Relaxed structures from a DFT study of these cases:
- MoO2Cl2 adsorbed on a full inhibitor layer of butanethiol (bound by BuSH → C4H9S* + H*; 3.6 per nm²) on bare CoSi2(111), ending in a Si-Co-Si trilayer
- the reaction MoO2Cl2 → MoO2Cl* + Cl* at a full inhibitor layer of butanethiol (bound by BuSH → C4H9S* + H*; 3.6 per nm²) on bare CoSi2(111), ending in a Si-Co-Si trilayer
- the reaction [C4H9S]* + MoO2Cl2 → Cl* + [C4H9S]MoO2Cl* at a full inhibitor layer of butanethiol (bound by BuSH → C4H9S* + H*; 3.6 per nm²) on bare CoSi2(111), ending in a Si-Co-Si trilayer
- MoO2Cl2 adsorbed on a full inhibitor layer of butanethiol (bound by BuSH → C4H9S* + H*; 3.6 per nm²), less one molecule per cell, on bare CoSi2(111), ending in a Si-Co-Si trilayer
- the reaction MoO2Cl2 → MoO2Cl* + Cl* at a full inhibitor layer of butanethiol (bound by BuSH → C4H9S* + H*; 3.6 per nm²), less one molecule per cell, on bare CoSi2(111), ending in a Si-Co-Si trilayer

They can include metastable forms and reference structures, such as a clean host or a free molecule. Learned potentials proposed many of the starting structures, and made any amorphous part.

A slab (C16Cl2Co27H40MoO2S4Si54), relaxed in r2SCAN+rVV10 with the first 27 atoms held:
146
Lattice="11.2586 0 0 -5.6293 9.7502 0 0 0 30" pbc="T T F"
Si 0 0 6
Si 3.753 0 6
Si 7.506 0 6
Si -1.876 3.25 6
Si 1.876 3.25 6
Si 5.629 3.25 6
Si -3.753 6.5 6
Si 0 6.5 6
Si 3.753 6.5 6
Co 0 2.167 6.766
Co 3.753 2.167 6.766
Co 7.506 2.167 6.766
Co -1.876 5.417 6.766
Co 1.876 5.417 6.766
Co 5.629 5.417 6.766
Co -3.753 8.667 6.766
Co 0 8.667 6.766
Co 3.753 8.667 6.766
Si 1.876 1.083 7.532
Si 5.629 1.083 7.532
Si 9.382 1.083 7.532
Si 0 4.333 7.532
Si 3.753 4.333 7.532
Si 7.506 4.333 7.532
Si -1.876 7.583 7.532
Si 1.876 7.583 7.532
Si 5.629 7.583 7.532
Si 0.008 2.145 9.025
Si 3.776 2.168 9.03
Si 7.492 2.152 9.022
Si -1.872 5.411 9.031
Si 1.903 5.427 9.037
Si 5.621 5.41 9.028
Si -3.77 8.668 9.028
Si 0.013 8.69 9.044
Si 3.728 8.69 9.029
Co 1.909 1.058 9.831
Co 9.355 1.09 9.85
Co 0.018 4.324 9.817
Co 7.512 4.315 9.827
Co 5.59 7.589 9.837
Co 5.643 1.08 9.904
Co 3.769 4.339 9.858
Co -1.883 7.601 9.88
Co 1.886 7.602 9.925
Si -0.004 6.488 10.471
Si 7.484 6.492 10.469
Si -0.007 0.017 10.582
Si 1.894 3.237 10.578
Si -1.863 3.261 10.604
Si 5.641 3.251 10.637
Si 3.782 0.012 10.683
Si 7.511 0.007 10.716
Si 3.738 6.488 10.674
Si 1.903 1.034 12.064
Si 9.352 1.154 12.093
Si 0.053 4.323 12.068
Si 3.741 4.344 12.12
Si 7.571 4.363 12.087
Si 5.548 7.624 12.085
Si 5.67 1.086 12.188
Si 1.923 7.632 12.241
Si -1.849 7.662 12.192
Co 0.012 6.488 12.689
Co -3.774 6.564 12.717
Co -0.021 0.066 12.901
Co 1.908 3.171 12.898
Co -1.825 3.317 12.969
Co 5.686 3.297 13.009
Co 7.552 0.039 13.124
Co 3.809 0.051 13.121
Co 3.757 6.449 13.074
Si 0.003 2.186 13.434
Si 5.717 5.447 13.374
Si -3.846 8.647 13.441
Si 3.808 2.232 13.452
Si 1.838 5.349 13.539
Si -1.913 5.498 13.535
Si 7.562 2.291 13.568
Si 3.811 8.696 13.552
Si 0.069 8.591 13.658
H -0.045 0.728 14.344
H 1.273 2.818 14.309
H -1.187 2.958 14.379
H 4.986 3.033 14.408
S 4.35 7.347 15.161
O 0.07 8.072 15.228
S -2.585 9.211 15.15
S 7.764 0.968 15.297
H 1.93 1.517 15.532
Cl 1.256 5.154 15.558
H 5.616 1.898 15.846
S -2.413 5.835 15.819
H 3.871 4.68 15.969
C 2.204 0.704 16.203
H 5.746 0.192 16.299
C 6.251 1.156 16.332
H 8.506 3.55 16.306
H -5.248 9.32 16.307
H -1.042 3.983 16.516
H 2.287 7.157 16.45
C 3.282 7.547 16.642
Mo -1.237 7.698 16.625
H -0.317 1.863 16.665
C -2.066 4.281 16.742
H 5.471 4.873 16.685
H 3.215 8.629 16.757
H 2.994 1.057 16.869
C 4.437 4.582 16.895
C 0.998 0.185 16.969
H 4.437 3.521 17.163
C 0.164 1.35 17.508
H 1.695 2.885 17.726
C 6.58 1.548 17.762
H 7.05 2.534 17.784
O -2.172 8.424 17.831
H -4.291 9.298 17.787
C 3.951 6.925 17.863
H 5.008 7.218 17.883
C 3.824 5.411 18.018
H 8.435 0.519 18.072
H 10.61 0.934 18.114
H 2.765 5.156 18.119
C -2.274 4.447 18.241
Cl 0.327 6.759 18.162
H 5.617 1.658 18.279
C 0.96 2.353 18.336
H 6.822 4.519 18.301
H 7.594 6.09 18.253
H 1.385 9.288 18.393
C 7.435 0.541 18.518
H -1.442 5.024 18.649
H 9.063 3.44 18.674
C 7.674 5.088 18.685
H 3.481 7.398 18.733
H 0.31 3.111 18.777
H 4.3 5.138 18.967
H 1.494 1.853 19.148
C 7.547 0.869 19.999
H 7.994 1.854 20.156
C 7.587 5.19 20.202
H 8.162 0.136 20.523
H 6.562 0.873 20.472
H 6.658 5.669 20.515
H -2.841 5.78 20.596
H 7.628 4.203 20.668

A slab (C12ClCo27H31S3Si54), relaxed in r2SCAN+rVV10 with the first 27 atoms held:
128
Lattice="11.2586 0 0 -5.6293 9.7502 0 0 0 30" pbc="T T F"
Si 0 0 6
Si 3.753 0 6
Si 7.506 0 6
Si -1.876 3.25 6
Si 1.876 3.25 6
Si 5.629 3.25 6
Si -3.753 6.5 6
Si 0 6.5 6
Si 3.753 6.5 6
Co 0 2.167 6.766
Co 3.753 2.167 6.766
Co 7.506 2.167 6.766
Co -1.876 5.417 6.766
Co 1.876 5.417 6.766
Co 5.629 5.417 6.766
Co -3.753 8.667 6.766
Co 0 8.667 6.766
Co 3.753 8.667 6.766
Si 1.876 1.083 7.532
Si 5.629 1.083 7.532
Si 9.382 1.083 7.532
Si 0 4.333 7.532
Si 3.753 4.333 7.532
Si 7.506 4.333 7.532
Si -1.876 7.583 7.532
Si 1.876 7.583 7.532
Si 5.629 7.583 7.532
Si 0.005 2.151 9.03
Si 3.766 2.168 9.034
Si 7.491 2.155 9.025
Si -1.879 5.427 9.034
Si 1.895 5.428 9.043
Si 5.623 5.414 9.03
Si -3.78 8.661 9.029
Si 0.019 8.677 9.036
Si 3.743 8.687 9.019
Co 1.898 1.064 9.846
Co 0.01 4.334 9.823
Co 7.505 4.32 9.827
Co -1.884 7.612 9.837
Co 5.637 1.074 9.9
Co 9.365 1.084 9.851
Co 3.762 4.341 9.872
Co 1.909 7.593 9.887
Co 5.588 7.581 9.86
Si 0.001 6.508 10.546
Si 11.255 0.003 10.609
Si 1.882 3.246 10.604
Si -1.872 3.256 10.602
Si 5.632 3.252 10.642
Si 7.498 6.501 10.56
Si 3.766 0.003 10.673
Si 3.739 6.48 10.698
Si 1.883 9.744 10.69
Si 1.892 1.024 12.092
Si 9.353 1.122 12.09
Si 7.527 4.346 12.079
Si 0.017 4.354 12.081
Si -1.905 7.623 12.109
Si 5.563 7.581 12.121
Si 5.646 1.074 12.17
Si 3.719 4.347 12.15
Si 1.92 7.581 12.18
Co -0.012 6.512 12.817
Co 7.479 6.514 12.841
Co -0.008 0.034 12.946
Co 1.871 3.196 12.934
Co -1.855 3.282 12.964
Co 5.643 3.262 13.015
Co 3.78 0.022 13.139
Co 3.72 6.424 13.15
Co 1.915 9.748 13.109
Si -0.018 2.172 13.441
Si 3.766 2.208 13.467
Si 5.712 5.415 13.493
Si -1.9 5.481 13.472
Si -3.83 8.603 13.542
Si 0.03 8.594 13.469
Si 3.805 8.667 13.548
Si 7.523 2.28 13.556
Si 1.773 5.352 13.673
H 1.235 2.843 14.333
H -0.063 0.719 14.378
H -1.213 2.947 14.383
H 4.98 2.976 14.433
S 7.786 0.894 15.218
S 4.231 7.367 15.245
S -2.546 9.122 15.239
H 1.778 1.384 15.496
H 5.428 1.128 15.602
Cl 1.247 5.127 15.752
C 2.23 0.681 16.193
C 6.265 0.836 16.237
H 4.02 4.837 16.359
H 2.105 7.297 16.453
H 0.498 9.536 16.513
H -5.069 9.146 16.558
H 3.021 1.212 16.731
C 3.088 7.716 16.654
H 3.025 8.804 16.669
H -0.279 1.659 16.938
C 1.184 0.094 17.127
H 6.583 2.764 17.112
C 4.369 4.815 17.392
H 5.429 5.088 17.395
C 6.409 1.737 17.451
C 0.295 1.178 17.739
H 4.287 3.783 17.741
H 8.455 1.239 17.878
H 1.704 2.832 17.871
H -3.956 9.263 17.916
H 5.446 1.746 17.978
C 3.686 7.229 17.971
H 4.74 7.529 18.018
H 2.501 5.456 18.244
C 3.557 5.741 18.288
H 10.821 0.691 18.392
C 7.507 1.315 18.419
C 1.059 2.239 18.523
H 7.284 0.311 18.799
H 3.175 7.796 18.758
H 0.374 2.934 19.012
H 7.923 3.286 19.206
H 1.684 1.783 19.297
H 3.872 5.597 19.327
C 7.662 2.292 19.575
H 6.734 2.383 20.145
H 8.447 1.976 20.264

A slab (C12Cl2Co27H30MoO2S3Si54), relaxed in r2SCAN+rVV10 with the first 27 atoms held:
131
Lattice="11.2586 0 0 -5.6293 9.7502 0 0 0 27.5" pbc="T T F"
Si 0 0 6
Si 3.753 0 6
Si 7.506 0 6
Si -1.876 3.25 6
Si 1.876 3.25 6
Si 5.629 3.25 6
Si -3.753 6.5 6
Si 0 6.5 6
Si 3.753 6.5 6
Co 0 2.167 6.766
Co 3.753 2.167 6.766
Co 7.506 2.167 6.766
Co -1.876 5.417 6.766
Co 1.876 5.417 6.766
Co 5.629 5.417 6.766
Co -3.753 8.667 6.766
Co 0 8.667 6.766
Co 3.753 8.667 6.766
Si 1.876 1.083 7.532
Si 5.629 1.083 7.532
Si 9.382 1.083 7.532
Si 0 4.333 7.532
Si 3.753 4.333 7.532
Si 7.506 4.333 7.532
Si -1.876 7.583 7.532
Si 1.876 7.583 7.532
Si 5.629 7.583 7.532
Si 0.005 2.148 9.027
Si 3.744 2.153 9.035
Si 7.505 2.161 9.038
Si -1.868 5.434 9.034
Si 1.874 5.443 9.024
Si 5.62 5.439 9.039
Si -3.768 8.67 9.026
Si -0.008 8.65 9.028
Si 3.765 8.67 9.026
Co 9.373 1.076 9.85
Co 0.014 4.33 9.806
Co 3.736 4.35 9.844
Co 1.894 7.602 9.848
Co 1.887 1.068 9.87
Co 5.627 1.053 9.858
Co 7.508 4.351 9.866
Co -1.904 7.594 9.874
Co 5.631 7.582 9.9
Si 5.613 3.243 10.477
Si 11.255 0.004 10.649
Si 1.881 3.241 10.616
Si -1.864 3.253 10.593
Si 0.003 6.507 10.58
Si -3.762 6.517 10.691
Si 3.748 6.502 10.659
Si -1.874 9.748 10.683
Si 1.879 9.748 10.663
Si 0.049 4.325 12.03
Si 1.897 1.062 12.125
Si 5.636 1.065 12.126
Si 9.349 1.121 12.093
Si 3.727 4.351 12.121
Si 7.575 4.409 12.137
Si -1.906 7.592 12.14
Si 1.91 7.615 12.114
Si 5.606 7.566 12.18
Co 5.666 3.259 12.728
Co -1.826 3.284 12.936
Co 0.012 6.502 12.864
Co -0.024 0.043 13
Co 1.879 3.228 13.007
Co 3.713 6.464 13.039
Co 3.792 0.028 13.127
Co 7.503 0.01 13.071
Co -3.759 6.539 13.131
Si 3.832 2.245 13.448
Si -0.019 2.186 13.479
Si 7.495 2.285 13.502
Si 1.81 5.401 13.478
Si 0.026 8.597 13.46
Si 3.753 8.693 13.544
Si 5.583 5.342 13.557
Si -1.727 5.395 13.562
Si -3.837 8.707 13.604
H -0.076 0.739 14.428
H -1.269 2.985 14.384
H 1.181 2.955 14.405
O -2.679 6.049 14.754
S 7.729 0.914 15.186
S 3.827 7.306 15.204
S -2.513 9.189 15.265
H 1.853 1.472 15.542
H 1.436 7.553 15.509
H 5.423 1.349 15.692
Mo 6.908 5.59 15.672
C 2.372 0.808 16.228
C 6.196 0.776 16.206
C 2.281 7.371 16.176
H 0.295 9.468 16.175
H 1.908 5.258 16.304
Cl 5.081 4.197 16.448
O 6.534 6.96 16.535
H 3.217 1.364 16.649
H -0.628 5.769 16.629
H 0.62 3.004 16.779
H 2.415 8.235 16.829
H -5.011 9.487 16.834
H -0.752 1.898 16.912
Cl 8.274 4.081 16.853
H -0.416 7.489 16.926
C 2.111 6.096 16.986
C 1.452 0.267 17.308
C -0.378 6.504 17.397
C 0.042 2.393 17.48
H 3.05 5.854 17.487
C 6.398 1.268 17.628
H 6.589 2.339 17.611
H 8.429 0.598 17.871
H -3.643 9.273 17.906
C 0.982 6.209 18.011
H 5.432 1.14 18.137
H -1.172 6.469 18.145
C 0.913 1.378 18.21
H -0.442 3.08 18.176
C 7.486 0.568 18.431
H 0.937 5.266 18.564
H 1.603 9.262 18.568
H 1.748 1.889 18.703
H 1.242 6.979 18.747
H 0.328 0.908 19.006
H 7.984 2.275 19.659
C 7.691 1.231 19.787
H 8.466 0.727 20.366
H 6.77 1.214 20.375

A slab (C12Cl2Co27H30MoO2S3Si54), relaxed in r2SCAN+rVV10 with the first 27 atoms held:
131
Lattice="11.2586 0 0 -5.6293 9.7502 0 0 0 27.5" pbc="T T F"
Si 0 0 6
Si 3.753 0 6
Si 7.506 0 6
Si -1.876 3.25 6
Si 1.876 3.25 6
Si 5.629 3.25 6
Si -3.753 6.5 6
Si 0 6.5 6
Si 3.753 6.5 6
Co 0 2.167 6.766
Co 3.753 2.167 6.766
Co 7.506 2.167 6.766
Co -1.876 5.417 6.766
Co 1.876 5.417 6.766
Co 5.629 5.417 6.766
Co -3.753 8.667 6.766
Co 0 8.667 6.766
Co 3.753 8.667 6.766
Si 1.876 1.083 7.532
Si 5.629 1.083 7.532
Si 9.382 1.083 7.532
Si 0 4.333 7.532
Si 3.753 4.333 7.532
Si 7.506 4.333 7.532
Si -1.876 7.583 7.532
Si 1.876 7.583 7.532
Si 5.629 7.583 7.532
Si 0.006 2.149 9.027
Si 3.746 2.157 9.036
Si 7.501 2.163 9.039
Si -1.869 5.435 9.034
Si 1.876 5.442 9.023
Si 5.619 5.437 9.039
Si -3.769 8.669 9.027
Si -0.008 8.651 9.029
Si 3.765 8.669 9.027
Co 9.372 1.076 9.845
Co 0.014 4.331 9.804
Co 3.737 4.352 9.845
Co 1.895 7.6 9.849
Co 1.889 1.069 9.869
Co 5.625 1.054 9.857
Co 7.508 4.353 9.861
Co -1.905 7.595 9.876
Co 5.63 7.58 9.902
Si 5.615 3.244 10.491
Si 11.254 0.004 10.645
Si 1.882 3.243 10.615
Si -1.865 3.255 10.587
Si 0.003 6.507 10.578
Si -3.762 6.516 10.693
Si 3.748 6.501 10.666
Si -1.874 9.748 10.685
Si 1.878 9.747 10.661
Si 0.049 4.328 12.027
Si 1.899 1.065 12.125
Si 5.632 1.066 12.126
Si 9.347 1.121 12.087
Si 3.729 4.351 12.122
Si 7.567 4.406 12.132
Si -1.91 7.592 12.143
Si 1.911 7.613 12.116
Si 5.604 7.559 12.184
Co 5.663 3.256 12.741
Co -1.829 3.284 12.925
Co 0.01 6.503 12.862
Co -0.026 0.043 12.989
Co 1.876 3.231 13.003
Co 3.786 0.027 13.13
Co 7.504 0.008 13.062
Co -3.764 6.531 13.135
Co 3.714 6.462 13.054
Si -0.022 2.188 13.47
Si 3.833 2.245 13.459
Si 7.498 2.283 13.5
Si 1.807 5.403 13.484
Si 0.024 8.599 13.456
Si 3.755 8.693 13.541
Si 5.581 5.331 13.582
Si -1.729 5.393 13.557
Si -3.84 8.701 13.596
H -0.083 0.749 14.413
H -1.277 2.984 14.374
H 1.163 2.984 14.396
O -2.674 6.044 14.755
S 7.726 0.909 15.178
S 3.828 7.321 15.218
S -2.553 9.201 15.276
H 1.898 1.538 15.436
H 1.443 7.632 15.508
Mo 6.928 5.571 15.694
H 5.523 1.613 15.844
H 0.112 9.609 16.017
C 2.257 0.824 16.171
C 6.198 0.832 16.203
C 2.278 7.433 16.183
H 1.817 5.338 16.349
Cl 5.132 4.189 16.544
H -5.182 9.46 16.481
O 6.564 6.944 16.554
H 3.054 1.312 16.738
H -0.7 5.902 16.685
H -0.006 2.159 16.796
Cl 8.324 4.052 16.845
H 2.43 8.304 16.826
H -0.418 7.629 16.865
C 2.059 6.18 17.013
C 1.125 0.345 17.061
C -0.418 6.677 17.4
H 2.988 5.91 17.521
C 0.343 1.53 17.625
C 6.532 1.012 17.671
H 9.735 0.467 17.836
H 7.027 1.973 17.82
H -4.118 9.467 17.87
H 7.233 0.233 17.993
C 0.934 6.373 18.031
H 1.005 2.16 18.229
H -1.208 6.726 18.152
H 4.728 0.015 18.316
H 4.616 1.774 18.254
C 10.403 1.08 18.447
C 5.272 0.943 18.531
H 0.859 5.462 18.632
H 1.216 7.174 18.725
H 9.827 1.932 18.812
H 10.715 0.481 19.306
C 5.598 1.024 20.015
H 6.123 1.954 20.244
H 6.241 0.195 20.321
H 4.694 0.988 20.625

A slab (C12Cl2Co27H30MoO2S3Si54), relaxed in r2SCAN+rVV10 with the first 27 atoms held:
131
Lattice="11.2586 0 0 -5.6293 9.7502 0 0 0 27.5" pbc="T T F"
Si 0 0 6
Si 3.753 0 6
Si 7.506 0 6
Si -1.876 3.25 6
Si 1.876 3.25 6
Si 5.629 3.25 6
Si -3.753 6.5 6
Si 0 6.5 6
Si 3.753 6.5 6
Co 0 2.167 6.766
Co 3.753 2.167 6.766
Co 7.506 2.167 6.766
Co -1.876 5.417 6.766
Co 1.876 5.417 6.766
Co 5.629 5.417 6.766
Co -3.753 8.667 6.766
Co 0 8.667 6.766
Co 3.753 8.667 6.766
Si 1.876 1.083 7.532
Si 5.629 1.083 7.532
Si 9.382 1.083 7.532
Si 0 4.333 7.532
Si 3.753 4.333 7.532
Si 7.506 4.333 7.532
Si -1.876 7.583 7.532
Si 1.876 7.583 7.532
Si 5.629 7.583 7.532
Si 0.002 2.146 9.025
Si 3.745 2.149 9.04
Si 7.504 2.16 9.035
Si -1.871 5.442 9.032
Si 1.876 5.433 9.029
Si 5.628 5.433 9.035
Si -3.77 8.665 9.022
Si 0 8.66 9.031
Si 3.768 8.672 9.027
Co 0.002 4.329 9.8
Co 1.9 7.597 9.84
Co 1.886 1.058 9.86
Co 5.623 1.06 9.883
Co 9.369 1.08 9.851
Co 3.747 4.338 9.853
Co 7.518 4.349 9.865
Co -1.897 7.611 9.869
Co 5.631 7.575 9.895
Si 5.623 3.245 10.484
Si 11.252 0 10.639
Si -1.865 3.25 10.607
Si 1.879 3.234 10.597
Si 0.006 6.507 10.558
Si 3.752 0.016 10.7
Si -3.751 6.516 10.667
Si 3.749 6.492 10.651
Si 1.875 9.744 10.661
Si 0.03 4.317 12.024
Si 1.887 1.059 12.115
Si 9.345 1.12 12.093
Si 3.726 4.313 12.137
Si 7.592 4.404 12.128
Si -1.903 7.617 12.126
Si 1.917 7.605 12.101
Si 5.614 1.079 12.174
Si 5.605 7.566 12.165
Co 5.699 3.267 12.731
Co 0.017 6.509 12.837
Co 1.849 3.213 12.943
Co 11.221 0.034 12.985
Co -1.839 3.281 12.983
Co 3.723 6.447 13.031
Co -3.732 6.537 13.092
Co 1.875 9.728 13.05
Co 3.764 0.066 13.165
Si 1.807 5.387 13.43
Si 0.004 8.6 13.44
Si -0.017 2.179 13.474
Si 7.499 2.241 13.512
Si -1.719 5.413 13.519
Si 5.604 5.356 13.512
Si 3.754 8.674 13.529
Si 3.822 2.307 13.624
Si -3.845 8.701 13.566
H -0.076 0.725 14.409
H 1.23 2.906 14.38
H -1.242 2.969 14.412
O -2.6 6.151 14.762
S 7.725 0.8 15.176
S 3.855 7.267 15.184
S -2.601 9.141 15.291
Mo 7.041 5.43 15.487
H 1.465 7.412 15.496
H 5.363 0.857 15.617
H 1.717 1.382 15.695
Cl 4.101 3.015 15.661
C 6.206 0.459 16.173
H 2.1 5.099 16.194
C 2.314 7.24 16.16
H 0.494 9.12 16.167
C 2.103 0.588 16.329
H -0.445 5.102 16.448
H 5.881 9.253 16.447
O 6.36 6.533 16.53
H -0.501 6.856 16.562
H -0.973 1.803 16.713
Cl 7.88 3.713 16.762
C 2.19 5.925 16.912
H 2.411 8.079 16.852
H 2.855 1.03 16.984
H 0.489 2.739 17.041
C -0.356 5.942 17.143
C -4.617 9.648 17.128
C -0.262 2.085 17.495
H 3.113 5.742 17.471
C 6.227 0.993 17.594
H 6.122 2.077 17.577
H -4.199 8.784 17.652
H 8.354 0.859 17.886
H -1.184 5.868 17.85
C 0.989 5.908 17.858
H 5.317 0.604 18.072
C 0.368 0.854 18.134
H -0.808 2.682 18.229
C 7.439 0.605 18.432
H 1.05 5.002 18.468
H 1.065 6.75 18.556
H 1.825 9.27 18.581
H 10.862 0.297 18.686
H 1.117 1.162 18.873
H 7.485 2.393 19.647
C 7.445 1.309 19.781
H 8.304 1.013 20.384
H 6.541 1.078 20.351

A slab (C12Cl2Co27H30MoO2S3Si54), relaxed in r2SCAN+rVV10 with the first 27 atoms held:
131
Lattice="11.2586 0 0 -5.6293 9.7502 0 0 0 27.5" pbc="T T F"
Si 0 0 6
Si 3.753 0 6
Si 7.506 0 6
Si -1.876 3.25 6
Si 1.876 3.25 6
Si 5.629 3.25 6
Si -3.753 6.5 6
Si 0 6.5 6
Si 3.753 6.5 6
Co 0 2.167 6.766
Co 3.753 2.167 6.766
Co 7.506 2.167 6.766
Co -1.876 5.417 6.766
Co 1.876 5.417 6.766
Co 5.629 5.417 6.766
Co -3.753 8.667 6.766
Co 0 8.667 6.766
Co 3.753 8.667 6.766
Si 1.876 1.083 7.532
Si 5.629 1.083 7.532
Si 9.382 1.083 7.532
Si 0 4.333 7.532
Si 3.753 4.333 7.532
Si 7.506 4.333 7.532
Si -1.876 7.583 7.532
Si 1.876 7.583 7.532
Si 5.629 7.583 7.532
Si 0.002 2.148 9.026
Si 3.762 2.153 9.04
Si 7.494 2.16 9.034
Si -1.872 5.44 9.026
Si 1.886 5.432 9.031
Si 5.633 5.416 9.033
Si -3.77 8.669 9.021
Si -0.016 8.671 9.037
Si 3.766 8.672 9.028
Co 0.003 4.336 9.805
Co 3.758 4.327 9.849
Co 7.527 4.339 9.836
Co 1.889 7.611 9.842
Co 1.891 1.061 9.857
Co 5.629 1.071 9.892
Co 9.365 1.079 9.861
Co -1.913 7.602 9.887
Co 5.634 7.575 9.882
Si -0.003 0.005 10.638
Si -1.859 3.247 10.605
Si 1.883 3.235 10.589
Si 5.639 3.248 10.625
Si 0.006 6.509 10.57
Si 3.739 6.487 10.63
Si 3.76 0.018 10.705
Si 7.5 0.009 10.686
Si 7.495 6.492 10.674
Si 0.029 4.327 12.028
Si 1.905 1.064 12.12
Si 9.348 1.127 12.114
Si 3.735 4.278 12.12
Si 7.6 4.338 12.064
Si -1.925 7.602 12.146
Si 1.901 7.626 12.102
Si 5.608 7.58 12.135
Si 5.627 1.116 12.185
Co 1.852 3.224 12.926
Co 5.72 3.267 12.923
Co 0.014 6.528 12.86
Co -0.011 0.02 12.984
Co -1.836 3.284 12.991
Co 3.702 6.467 12.989
Co 7.514 0.003 13.109
Co 3.768 0.065 13.142
Co 7.472 6.459 13.113
Si 1.806 5.392 13.425
Si 5.529 5.381 13.395
Si 0.003 2.169 13.478
Si 0.005 8.621 13.458
Si 3.782 8.672 13.543
Si -1.687 5.423 13.566
Si -3.822 8.651 13.567
Si 3.803 2.299 13.704
Si 7.526 2.252 13.761
H -0.045 0.71 14.41
H 1.234 2.895 14.367
H -1.165 2.967 14.391
O -2.731 5.995 14.742
Mo 7.247 4.494 15.016
S 7.859 0.629 15.247
S 4.004 7.209 15.161
S -2.51 9.016 15.248
H 1.65 7.476 15.611
H 5.525 0.969 15.657
Cl 3.782 2.809 15.769
H 1.656 1.078 15.92
H 2.005 5.112 16.139
C 2.511 7.197 16.221
C 6.319 0.525 16.253
O 6.142 4.722 16.261
C 2.131 0.249 16.438
H 5.994 8.791 16.414
H 0.481 9.207 16.359
Cl 8.899 3.66 16.62
H -0.455 5.792 16.699
C 2.319 5.849 16.891
H 2.699 7.985 16.957
H 2.856 0.666 17.139
H 10.424 1.269 17.075
C -4.499 9.095 17.135
H -0.092 7.43 17.245
H 3.275 5.491 17.284
H 6.69 2.268 17.448
C -0.098 6.379 17.548
H -4.005 8.178 17.474
C 6.457 1.211 17.597
H 0.581 2.136 17.655
C -0.165 1.386 17.931
H 8.451 0.529 18.004
C 1.276 5.908 18.008
H 5.466 1.177 18.069
C 0.475 0.06 18.318
H -0.837 6.274 18.343
H 1.189 4.906 18.439
C 7.487 0.576 18.521
H -0.754 1.805 18.748
H 5.348 9.142 18.743
H 1.563 9.292 18.74
H 1.648 6.556 18.81
H 1.221 0.218 19.105
H 7.974 2.383 19.596
C 7.653 1.362 19.814
H 6.71 1.417 20.364
H 8.396 0.904 20.469
